Computed values

When zirconium tungsten nitride (Zr3WN6) (Cmc21, #36) is calculated with DFT-HSE06, the calculated band-gap energy is 2.60 eV.

When Fr2NbOCl5 (I4mm) is calculated with r²SCAN+rVV10, the calculated band-gap energy is 2.42 eV.

When ordered RbBr0.625Cl0.375 (R-3m, #166) is calculated with DFT-HSE06, the calculated band-gap energy is 5.66 eV.

When potassium silver chloride (KAg5Cl6) (C2/m, #12) is calculated with DFT-HSE06, the calculated band-gap energy is 2.95 eV.

We ran DFT-HSE06 on SrCa2CoF8 (P2/m) and found that its calculated band-gap energy is 5.86 eV.

When Cs2Sr(CO3)2 (R-3m, #166) is calculated with DFT-HSE06, the calculated band-gap energy is 6.13 eV.

When lithium thulium scandium selenide (Li4Tm3ScSe8) (R-3m, #166) is calculated with DFT-HSE06 (remark: 4f levels left out), the calculated band-gap energy is 2.32 eV.

When cobalt chromium germanide (Co2CrGe) (Fm-3m, #225) is calculated with DFT-r2SCAN, the calculated band-gap energy is 0.00 eV.

We ran DFT-HSE06 on YRhAu2 intermetallic (I4/mmm, #139) and found that its calculated band-gap energy is 0.00 eV.

We ran DFT-HSE06 on Ba4Po3O10 (I4/mmm) and found that its calculated band-gap energy is 0.27 eV.

When calcium indium telluride (CaIn2Te4) (I-4, #82) is calculated with DFT-HSE06, the calculated band-gap energy is 2.24 eV.

We ran DFT-HSE06 on Y6ZnTe3Se2 (C2/m, #12) and found that its calculated band-gap energy is 0.00 eV.